Computed values

H interstitial (H_i) near the interface, o-HfO2(100) on a-Al2O3, 0.2 Å deep in the amorphous Al2O3 measured from interface #1, number of bonds: 1 to O for charge +1 e, 2 to Al for charge -1 e; HSE06 (remark: one site in one model; a metastable level; the H stays a proton, with its electrons on the stack's own atoms; this method missed its lab check); vertical level above valence band of orthorhombic HfO2 (charge 0 to +1) 3.98 eV; relaxation energy after the vertical transition (charge 0 to +1) 1.44 eV; mass-weighted displacement ΔQ between the charge states (+1/0) 4.2 amu^½ Å